Calculated properties

[DFT (r2SCAN)] Cd2P3I (C2/c): elastic stiffness C44 = 28.5 GPa, elastic stiffness C55 = 23.7 GPa, elastic stiffness C66 = 34.7 GPa, elastic stiffness C15 = -2.6 GPa, elastic stiffness C25 = -2.7 GPa, elastic stiffness C35 = -3.2 GPa
[DFT (r2SCAN)] AuIn6Ge2 (P-62m): CIELAB lightness = 92, color coordinate a* = -1, yellowness (b*) = -1, chroma C* = 1
[DFT (r2SCAN)] tetragonal CuFe2Ni (#99): net magnetization = 1.57 T, spin polarisation P(E_F) = -57 %
[DFT (r2SCAN)] monoclinic Ag2O10P2U (#12): average net Bader charge per Ag atom = 1.14 e, average net Bader charge per U atom = 3.15 e, average net Bader charge per P atom = 3.88 e, average net Bader charge per O atom = -1.32 e
[DFT (r2SCAN)] CaNi12P6 (R-3m): ratio of absorption cross-section to particle volume for a small sphere suspended in water at wavelengths of 400 to 700 nm = 18 μm²/μm³, ratio of absorption cross-section to particle volume for a small sphere suspended in water at wavelengths of 700 to 1350 nm = 6.1 μm²/μm³
[DFT (r2SCAN)] hexagonal AgAuCr2Se4 (#187): VB1–VB2 splitting in the spin channel of the VBM = 0.00 eV
[DFT (r2SCAN)] cubic AuCr4Se8 (#216): average net Bader charge per Au atom = 0.12 e, average net Bader charge per Cr atom = 1.22 e, average net Bader charge per Se atom = -0.63 e
[DFT (r2SCAN)] tetragonal GaMoRh6 (#123): ε′(633 nm) = -0.95, ε_2 at 633 nm = 57